| compound | space group | functional | result |
|---|---|---|---|
| MgHfNb7C6As4 | Pm | r²SCAN | density 7.29 g/cm³; energy above competing phases 115 meV/atom; cohesive energy 6.43 eV/atom; states at Fermi level 0.46 per eV per atom |
| Ag16Ge8Hg7PdS32 | P1 | r2SCANh | density 5.49 g/cm³ |
| MgPdTe2 | P4/mmm | r2SCAN+rVV10 | density 6.91 g/cm³; energy above competing phases 105 meV/atom; cohesive energy 3.41 eV/atom; states at Fermi level 0.31 per eV per atom |
| CuLiNi2O8V2 | C2/m | r2SCAN+rVV10 | density 4.78 g/cm³; energy above competing phases 26 meV/atom; cohesive energy 5.43 eV/atom |
| CsHf12C3N12 | C2/m | PBEsol | density 9.89 g/cm³; energy above competing phases 135 meV/atom; states at Fermi level 0.09 per eV per atom |
| ScSnS2Br | Pnma | r2SCAN+rVV10 | density 4.16 g/cm³; energy above competing phases -12 meV/atom; cohesive energy 4.55 eV/atom |
| Al2Cd2F12LiNa | I41/acd | r2SCAN+rVV10 | density 4.28 g/cm³; energy above competing phases 50 meV/atom; cohesive energy 4.55 eV/atom |
| Cu3O4 | P4/mnc | r2SCAN+U | density 5.33 g/cm³; energy above competing phases 113 meV/atom |
| F6InTa | R-3m | r²SCAN | density 5.03 g/cm³; energy above competing phases 6 meV/atom; cohesive energy 5.08 eV/atom |
| HgNa2Pd9 | P4/mmm | r²SCAN | density 10.53 g/cm³; energy above competing phases 94 meV/atom; cohesive energy 3.34 eV/atom; states at Fermi level 1.03 per eV per atom |
| Cl6Ge2H4PTl | P21 | r2SCAN+rVV10 | density 3.31 g/cm³; energy above competing phases 1 meV/atom; cohesive energy 2.97 eV/atom |
| monoclinic double perovskite NbO6SmSr2 | - | r²SCAN | density 5.88 g/cm³; energy above competing phases -10 meV/atom |